First-principles data

Formula	Space group	System	Functional	Remark	Result
α-quartz SiO2	-	P_{Si}–B_{Si} center, total magnetic moment 1 μB for q = +1 and 0 μB for q = 0, metastable configuration at q = 0	HISS	this method missed its lab check	(0/+) defect level above the top of the valence band 1.28 eV; (0/+) defect level below the bottom of the conduction band 7.69 eV
pristine Ru(0001) slab	-	band of the symmetric N-H stretch of NH2 bonded to two Ru (2 modes per cell) at the reacting site after the step N2H4 → NH2* + NH2* (N2H4 dissociates at its N-N bond), computational cell 1.0 nm² in area	rev-vdW-DF2	such values missed their lab check in r2SCAN+rVV10; the product may have lower forms	ω_harm (intensity-weighted mean) 3295 1/cm
RhAl	Pm-3m	Br trapped at a vacancy of Al, Br next to 8 Rh and 6 Al, including the vacancy's formation, Br taken from Br2 gas, removed Al referred to the pure element	RPBE on rescaled r2SCAN geometries	not checked against measurements	solution energy without ZPE correction 5.28 eV; energy of dissolution (r2SCAN ZPVE included) 5.30 eV
copper substituting for gallium together with added hydrogen near the amorphous SiO2/amorphous InGaZnO4 interface	-	distance from interface 1 into the amorphous InGaZnO4: 2.8 Å	HSE06 hybrid DFT	one site in one model; includes a wider rearrangement of the stack; not checked against measurements	binding energy (positive if bound) relative to interstitial H 6.0 Å into the amorphous InGaZnO4, Fermi level at mid-gap of amorphous InGaZnO4 0.19 eV; binding energy (positive if bound) relative to interstitial H 6.0 Å into the amorphous InGaZnO4, Fermi level at the CBM of amorphous InGaZnO4 0.19 eV